Simulation summary

| formula | symmetry | case | theory | remark | result | expt. |
|---|---|---|---|---|---|---|
| Ta2V3Os | R-3m | - | r2SCAN | - | theoretical E_g 0.00 eV | - |
| ordered Mg0.25Cd0.25Zn0.5S | I-42m, tetragonal | - | r2SCAN | - | atomic volume 21.7 Å³ per atom | - |
| BiGaO6Te | P-31c, trigonal | (10-10)-oriented surface | r2SCAN | - | adsorption energy of intact H2 (r²SCAN) -0.09 eV | - |
| ZrMo2O8 | Pmn21 | - | r2SCAN | - | theoretical E_g 3.62 eV | - |
| CaMgZnP2 | P3m1 | - | r2SCAN | - | formation enthalpy -1.00 eV per atom | - |
| orthorhombic molybdenum nickel boride | - | - | r2SCAN | - | shear modulus μ 196 GPa; elastic modulus 486 GPa | - |
| AsBO3Sr3 | P63/mmc, hexagonal | (10-12)-oriented surface | band alignment in G0W0 (on r2SCAN's bands) | about 1.0 eV more on a face of like energy | IP (G0W0, most stable surface) 3.67 eV; depth of the G0W0 quasiparticle conduction band edge below the vacuum level 0.22 eV | - |
| ordered RhSn0.5Ge0.5 | P21, monoclinic | - | r2SCAN | - | atomic volume 15.9 Å³ per atom | - |
| AlCoLi2O4 | C2/m, monoclinic | - | HSE06 | - | theoretical smallest valence-to-conduction band separation at the same k-point 4.56 eV | - |
| Cu2HgSSe3Sn | Cm, monoclinic | - | r2SCAN+rVV10 | - | formation enthalpy -0.34 eV per atom | - |
| LuYO3 | P63cm | - | r2SCAN | - | atomic volume 14.4 Å³ per atom | - |
| CrO16Pt3S4 | P-1, triclinic | - | r2SCAN | the magnetic order is undecided | net magnetic moment μ 0.17 μ_B/atom | - |
| AuSbS | Pnma | - | r2SCAN+rVV10 | - | shear modulus μ 9 GPa; elastic modulus 25 GPa | - |
| CKO3Rb | P21/c, monoclinic | - | r2SCAN | - | E_ST (hole) 0.849 eV; self-trapped hole level depth 1.85 eV | - |
| antiferroelectric lead zirconate | - | - | r2SCAN | - | calculated density 8.00 g/cm^3; decomposition energy (negative if stable) 34 meV atom⁻¹; cohesive energy per atom 6.12 eV per atom | density 8.3 g/cm³ |
| CsS2Sb | P21/c, monoclinic | - | r2SCAN+rVV10 | - | formation enthalpy -0.89 eV per atom | - |